DFT results

Compound, Space group, System, Method, Hill-averaged shear modulus G_H [GPa], Modulus of elasticity (Hill average) [GPa], Elastic stiffness constant C11 [GPa], Elastic stiffness constant C12 [GPa], Elastic stiffness constant C44 [GPa], ν (Hill average), experimental value
GaAs, Pa-3, on the lattice of InAs, PET-OMAD-S (machine-learned potential), 26.34, 56.57, 59.19, 3.61, 25.41, 0.074, "unstrained GaAs (F-43m): shear modulus 46.6 GPa, Young's modulus 117 GPa; unstrained GaAs (sphalerite, F-43m): Poisson's ratio 0.29"